crystal & space group & functional & volume [Å³/atom] \\
\hline
K$_{2}$GeI$_{4}$ & Fmmm & DFT (r2SCAN) & 43.5 \\
MgCaF$_{4}$ & C2/c & hybrid DFT (HSE06) & 12.4 \\